Calculated properties

With PBE0-D3(BJ)/SMD//B3LYP-D4 with no outer waters, we obtain for the aqueous conversion of [Zr(C6H5O7)(OH)2(H2O)2]⁻ (capped octahedral, singlet, ligand bound by 1 alcohol O and 2 carboxyl O, protonated at carboxyl O) to [Zr(C6H5O7)(OH)2(H2O)]⁻ (octahedral, singlet, ligand bound by 1 alcohol O and 2 carboxyl O, protonated at carboxyl O) (balanced by liquid water; ligand, in any protonation state: citrate) (remark: not checked against measurements) a standard Gibbs energy change at 25 °C of -11.8 kJ/mol.
With RPBE//rev-vdW-DF2, we obtain for the reaction Ni(EtCp)2(g) + H2(g) + 2 SiH4(g) → NiSi2(s) + 7 C2H4(g) (remark: this method missed its lab check, putting depositions too far uphill) an electronic contribution to the reaction energy of -0.98 eV, a reaction free energy at 200 °C with each gas at 1 bar of -3.09 eV, a reaction free energy at 300 °C with each gas at 1 bar of -3.61 eV and a reaction free energy at 400 °C with each gas at 1 bar of -4.12 eV.
Calculations on perovskite BaZrO3 with 1 Sc substituting for Zr and 1 H interstitial per 8 formula units (most favorable arrangement found, cell and ions relaxed, space group Pm, pseudo-cubic axes with a ≤ b ≤ c, monodomain fixed-strain response at 0 K) with PBEsol (remark: the same calculation in r2SCAN+rVV10 missed its lab check) yield an average static permittivity ⟨εs⟩ of 48.5, a static relative permittivity along the a axis of 46.2, an εb(0) of 53.7 and a static permittivity εc of 45.7.
With rev-vdW-DF2, we obtain for the band of the wag of H bonded to Mo and Si (2 modes per cell) at the reacting site after the step SiH2Cl2 → SiH2Cl* + Cl* on clean Mo(110) surface (simulation cell of 1.1 nm²) (remark: not checked against measurements; the product may have lower forms) an IR intensity per cell from the dynamic dipole normal to the surface of 0.4 km/mol.
Calculations on an O atom (bonded to 2 In and 1 Ga; to 1 In, 1 Ga and 1 Zn without the defect; 1.61 Å from the defect) at interstitial H (charge -1; as a hydroxyl; nearest metals Zn at 2.5 Å, Ga at 2.7 Å, Zn at 2.7 Å, In at 2.9 Å and In at 2.9 Å) in In-Ga-Zn oxide (amorphous, 2:1:3 metal atomic ratio) with r2SCAN (remark: not checked against measurements; a learned potential made the glass; it may ionize in a larger cell; metals trap two of the electrons, and in HSE06 such forms are almost never as stable as charge +1; includes a lasting rearrangement of the glass; without the cell's charged background, about 0.2 eV higher per unit of positive charge; with the core hole its sign may differ) yield an initial-state oxygen 1s core-electron binding energy minus its mean value in the film without defects of -0.40 eV and an initial-state O 1s core-level binding energy shift relative to the same atom in the defect-free structure of -0.45 eV.
With r2SCAN, we obtain for an O atom (neighbours Zn at 1.90 Å (which has 4 O), In at 2.14 Å (5 O), In at 2.17 Å (6 O), In at 2.48 Å (7 O); 3.91 Å from the defect) at an O vacancy holding one H (charge -1; as H on metal; the missing O was bonded to 3 In; nearest metals In at 1.9 Å, In at 2.0 Å, In at 3.4 Å, In at 3.5 Å and Zn at 3.5 Å) in amorphous oxide of In and Zn in the atomic ratio 5:1 (remark: such values missed their lab check; a learned potential made the glass; it may ionize in a larger cell; metals trap two of the electrons, and in HSE06 such forms are almost never as stable as charge +1) a ¹⁷O quadrupolar coupling constant C_Q of 2.74 MHz and an electric field gradient asymmetry parameter of 0.23.
With r2SCAN+rVV10, we obtain for the reaction Si-O + NH3 → Si-NH2 + H-O of one molecule with one Si-O bond in glassy CaMgSi2O6 (attack on the Si of an SiO5 unit at one 1.7 Å bond chosen for a low saddle point, leaving O shared by 2 Si with a bridging angle of 126°) (remark: barely checked against measurements; a learned potential made the glass; other bonds change too; probably about 0.2 eV too low, to judge by coupled cluster on molecules; the search is unsure in glasses with a metal) a TS energy (relative to the isolated molecule and bare glass) of 1.05 eV.
With r2SCAN, we obtain for F_O in amorphous In-Ga-Zn-O (In:Ga:Zn = 2:3:1) (host O site with Ga/Zn/In/In neighbours originally at 1.86/2.05/2.10/2.30 Å, EF at CB minimum, w.r.t. ½F2 and ½O2) (remark: a learned potential made the glass; not checked against measurements; one site in one model) a formation energy in charge state +1 of -1.09 eV.
With RPBE, we obtain for Sn diffusion along the coincidence interface of Cu(111) with Ta-terminated trigonal Ta2N(0001) (matched at 13:9 surface cells, rotated by 13.9°, Ta2N strained by -1.2% and -1.2%) (remark: the same calculation in r2SCAN missed its lab check; an idealized interface) a diffusion activation energy along [-101], including any defect formation of 1.40 eV, a diffusion activation energy along [1-21], including any defect formation of 1.40 eV, a minimum activation energy over directions, referenced to bulk diffusion of -0.05 eV and an activation energy in the easiest direction minus the bulk value, plus the segregation energy of -0.52 eV.
With one-shot HSE06 on r2SCAN+rVV10 orbitals and geometries, we obtain for a free-standing (101) film of 8 cation layers cut from polar orthorhombic (Pca21) ZrO2 (polar axis c, with 1 × (O added as a peroxide) on each face per 37 Å² cell) (remark: this method missed its lab check; it may have no barrier to the lower form; only metastable; the k-mesh can miss a band edge) an ionization energy from the bulk VBM at the positive polar surface of 6.58 eV and an E_vac − E_VBM(bulk) at the negative polar surface of 9.46 eV.
With ωB97X-D3(BJ), we obtain for the transition state of the gas-phase ligand exchange HfI4 + SiCl4 → HfClI3 + SiCl3I (singlet path) a bond-forming Si···I distance of 2.68 Å and a Si–I Mayer bond order (forming bond) of 0.71.
With HSE06 (partly with r2SCAN force constants) + T-matrix and Boltzmann transport, we obtain for As incorporated on the O sublattice (AsO) in α-aluminum(III) oxide [R-3c] (neutral spin-1/2 center, direction-averaged) (remark: the same calculation in r2SCAN missed its lab check; leaves out scattering by the defect's spin or reorientation) a kL (300 K, defect conc. 1e17 cm⁻³) of 37.3 W m-1 K-1, a κL at 300 K with 1 × 10¹⁸ defects/cm³ of 37.0 W m-1 K-1, a phononic thermal conductivity at 300 K with 1 × 10¹⁹ defects per cubic centimetre of 34.8 W m-1 K-1, a phononic thermal conductivity at 300 K with 1 × 10²⁰ defects per cubic centimeter of 24.8 W m-1 K-1 and a phonon thermal conductivity at 300 K and a defect density of 1 × 10²¹ cm⁻³ of 11.2 W m-1 K-1.
With harmonic transition-state theory on r2SCAN+rVV10//rev-vdW-DF2, we obtain for the HCHO* → HCO* + H* step on the (111) facet of Rh precovered with 1.3 hfac per nm² (1.57 nm² cell, hfac: hexafluoroacetylacetonate) (remark: the same calculation in rev-vdW-DF2 missed its lab check on clean surfaces' barriers; the slab's lower magnetic state isn't used) a log10 of the forward rate constant in s⁻¹ at 200 °C of 13.0, a log10 of the forward rate constant in s⁻¹ at 300 °C of 13.1, a log10 of the forward rate constant in s⁻¹ at 400 °C of 13.1 and a base-10 logarithm of the per-site reverse rate constant in s⁻¹ at 300 °C and unit coverages of 7.1.
With r2SCAN, we obtain for an O atom (bonded to 3 Ga; 3.97 Å from the defect) at interstitial H (charge -1; as H on metal; nearest metals Ga at 1.6 Å, Ga at 2.0 Å, Ga at 2.7 Å, Ga at 2.9 Å and Ga at 2.9 Å) in non-crystalline Ga2O3 (remark: such values missed their lab check; a learned potential made the glass; usually not the lowest form at this charge) a ¹⁷O quadrupolar coupling constant C_Q of 5.63 MHz and an electric field gradient asymmetry parameter of 0.36.
Calculations on an H atom (of a hydroxyl; nearest O at 0.973 and 2.10 Å; its O has Ga at 1.90 Å (which has 4 O), Ga at 1.91 Å (4 O)) at an O vacancy holding two H (charge +2; as one H on metal and a hydroxyl; the missing O was bonded to 2 Ga and 1 Zn; nearest metals Ga at 1.8 Å, Ga at 2.1 Å, Zn at 2.5 Å, Ga at 2.9 Å and Ga at 3.1 Å) in amorphous oxide of Ga and Zn in the atomic ratio 5:1 with LAK on r2SCAN geometries (remark: such values missed their lab check, which had only other elements; a learned potential made the glass) yield an electric quadrupole coupling constant C_Q of the ²H nucleus of 0.273 MHz and an electric field gradient asymmetry parameter of 0.09.
With B3LYP-D4/C-PCM, we obtain for HF-mediated W–O bond scission in the WO3 model cluster WO2(OH)-OWO2OH in water (1 further explicit water, etchant at 1 M, pathway in which the metal is attacked first by the new group) (remark: this method missed its lab check; the vibrations don't confirm a saddle; the metal has fewer neighbors than in many solids, so may react far more easily than its film; the metal may hold too few waters; ωB97M-V's barriers on metals are below measured ones; forms with a further bridge, which can be much lower, were left out) a Gibbs free energy increase at 25 °C between the two points that define the ωB97M-V barrier of 50.0 kJ/mol.
With binary-encounter-Bethe (BEB) theory on G0W0 levels//ωB97X-D3(BJ), we obtain for gaseous TiF(NH3) (name: amminefluorotitanium) (remark: not checked against measurements; a ground state's spin is unsure) an electron-impact total ionization cross section (TICS) at 8 eV of 1.02 Å², an electron-impact total ionization cross section (TICS) at 10 eV of 1.82 Å², an electron-impact total ionization cross section (TICS) at 12 eV of 2.46 Å², an electron-impact total ionization cross section (TICS) at 15 eV of 3.57 Å², an electron-impact total ionization cross section (TICS) at 20 eV of 5.24 Å² and an electron-impact total ionization cross section (TICS) at 30 eV of 7.56 Å².
Calculations on B on Ge's site next to N on Ge's site in diamond-cubic Ge [Fd-3m] (net spin 2 μB at charge -2 and 1 μB at charge -3) with DD-r2SCAN (remark: one charge is never the lowest (negative U); the spin is unsure; it has rearranged away from the named sites; the pair isn't bound at some charges; such values missed their lab check) yield an E_rel (q = -2, from the q = -3 geometry) of 0.16 eV, a SHR in charge state -2, from the geometry of charge state -3 of 10, a ħΩ (charge -2, -2/-3 configuration coordinate) of 15 meV, an E_rel (q = -3, from the q = -2 geometry) of 0.11 eV, a SHR in charge state -3, from the geometry of charge state -2 of 8.5 and a ħΩ (charge -3, -2/-3 configuration coordinate) of 13 meV.
Calculations on an O atom (neighbours Ga at 1.84 Å (which has 4 O), In at 2.12 Å (5 O), In at 2.13 Å (6 O), In at 2.47 Å (6 O); 2.4 Å from the defect) at an O vacancy holding one H (charge +1; as H on metal; the missing O was bonded to 3 In; nearest metals In at 2.0 Å, In at 2.1 Å, In at 2.3 Å, Zn at 2.8 Å and Ga at 3.3 Å) in amorphous In-Ga-Zn oxide (In:Ga:Zn = 3:1:1) with HSE06 ΔSCF on r2SCAN geometries (remark: not checked against measurements; a learned potential made the glass; includes a lasting rearrangement of the glass; without the cell's charged background, about 0.2 eV higher per unit of positive charge) yield an O 1s chemical shift in binding energy, referenced to the average of all O sites in the defect-free film of 0.48 eV.
With r2SCAN+rVV10, we obtain for the reaction Cu(N2H4)2* + Cl* → Cu vacancy + CuCl(N2H4)2(g) at a top Cu atom (originally bonded to 3 Cl) on (110)-oriented CuCl surface (cell area 1.60 nm²) (remark: not checked against measurements; the whole slab distorted, so it may not be the real surface) an E_des(etch product) of 2.67 eV.
With HSE06, we obtain for (Y, P)-codoped t-HfO2 (P42/nmc) with dopants on 6.25% and 6.25% of cation sites, respectively (fully relaxed Hf28Y2P2O64 supercell, one special quasi-random structure) (remark: not checked against measurements; the tetragonal cell is distorted, and is tetragonal only on average) a smallest pseudocubic lattice constant of 5.075 Å, a length of the middle pseudocubic axis of 5.108 Å and a longest pseudocubic lattice constant of 5.186 Å.
With r2SCAN+rVV10 on rev-vdW-DF2 geometries, we obtain for an ordered monolayer of the thiol C11H24OS (R-SH → RS* + ½ H2, R = 11-hydroxyundecyl) on bare NiAl(110) (remark: this kind of calculation missed its lab check) a packing density with the lower energy per molecule (3.46 vs. 4.33) of 4.33 molecules/nm².
With optB86b-vdW, we obtain for a bilayer of GaSe-type Ga2SSe (Se-Ga-Ga-S from the bottom) on GaSe-type Ga2SSe (S-Ga-Ga-Se from the bottom) sliding from AbbA BaaB to AbbA CbbC stacking (sites lettered from the bottom, anions in capitals) (remark: not checked against measurements) a unit-cell parameter frozen at the single-layer value of 3.684 Å.
Calculations on the reaction S-S + NH3 → S-NH2 + H-S of one molecule with one S-S bond in glassy GeS2 (at a representative 2.02 Å bond whose attacked S binds 1 S and 1 Ge and whose leaving S binds 1 S and 1 Ge at 105° to the bond) with PBE0-D3(BJ) on r2SCAN+rVV10 geometries (remark: the same calculation in r2SCAN+rVV10 missed its lab check on reaction energies; a learned potential made the glass) yield an overall reaction energy from the free gas molecule and guest-free glass to the product (negative if downhill) of 0.33 eV.